MACE-MPA-0 (machine-learned potential) predicts that MnPb2 in I4/mcm (remark: not the ground state) has a bulk modulus of 44 GPa.